DFT results

Task: estimate the optB88-vdW result for Ca2RuNbO6 (P4/mmm) (at 1.5 GPa).
Answer: density of states within about 0.2 eV of the Fermi level 0.309 states/eV per atom, spin polarisation near the Fermi level 4.60 % and largest spin moment on one atom 0.217 μB